First-principles data

1. polar orthorhombic (Pca21) HfO2 with Ce on 6.25% of the cation sites, (111) film, -2% biaxial strain, one Hf30Ce2O64 SQS, lowest-barrier unconstrained switching path found, 32 f.u.: GGA-PBEsol (remark: not checked against measurements) polarization switching barrier 32.0 meV per formula unit
2. polar Pca2₁ ZrO2 with cation-site fractions of 6.25% Sc and 6.25% Nb, mechanically free, single SQS configuration Zr28Sc2Nb2O64, uniform polarization flip, spacer layers turn polar and polar layers turn into spacers: GGA-PBEsol (remark: not checked against measurements; another path to the same state is lower) polarization switching barrier 94.6 meV per formula unit
3. wurtzite-structure Ga0.75Sc0.25N with 8.33% of its cation sites occupied by B, cell relaxed to zero stress, single Ga32Sc12B4N48 SQS, lowest-energy polarization inversion path found with no imposed uniformity, 48 f.u.: GGA-PBEsol (remark: not checked against measurements) polarization switching barrier 66.8 meV per formula unit
4. polar orthorhombic (Pca21) Hf0.5Zr0.5O2 with In on 3.12% of the cation sites and Ta on 3.12% of the cation sites, stress-free, one quasi-random Hf15Zr15InTaO64 cell, uniform polarization reversal with the polar and spacer layers swapping roles: r²SCAN (remark: not checked against measurements; another path to the same state is lower) polarization switching barrier 59.4 meV per formula unit
5. wurtzite Zn0.67Mg0.33O doped with Y (8.33% of cation sites), charge-compensated by cation vacancies (4.17% of cation sites), stress-free, one Zn26Mg16Y4O48 SQS, homogeneous ferroelectric reversal along the path through the layered-hexagonal nonpolar reference: r²SCAN (remark: not checked against measurements; includes an atom's hop to another site) polarization switching barrier 54.4 meV per formula unit, energy offset of the reversed-polarization state from the starting state, without dopant migration 1.1 meV per formula unit
6. polar o-ZrO2 with 3.12% of the cations replaced by Pb and 1.56% of the O sites left vacant as compensation, σ = 0, Zr31PbO63 SQS (one configuration), homogeneous P reversal through Pbcm, O anions traversing the metal planes: GGA-PBEsol (remark: not checked against measurements) polarization switching barrier 128.5 meV per formula unit, energy offset of the reversed-polarization state from the starting state, without dopant migration 0.0 meV per formula unit, ferroelectric polarization Ps along c, half of the total reversal 2P_s 64.6 μC/cm²
7. polar orthorhombic (Pca21) HfO2 with Ti on 3.12% of the cation sites, σ = 0, Hf31TiO64 SQS (one configuration), homogeneous P reversal through Pbcm, O anions traversing the metal planes: DFT-LDA (remark: not checked against measurements) polarization switching barrier 158.6 meV per formula unit, energy offset of the reversed-polarization state from the starting state, without dopant migration 0.1 meV per formula unit, ferroelectric polarization Ps along c, half of the total reversal 2P_s 67.4 μC/cm²
8. wurtzite-structure AlN with 50% of its cation sites occupied by Sc, (0001)-oriented film at +1% epitaxial strain, biaxial, one Al24Sc24N48 special quasirandom structure, uniform switching through the hexagonal layered (h-BN-type) phase: r²SCAN (remark: not checked against measurements) polarization switching barrier 59.7 meV per formula unit, energy offset of the reversed-polarization state from the starting state, without dopant migration 1.9 meV per formula unit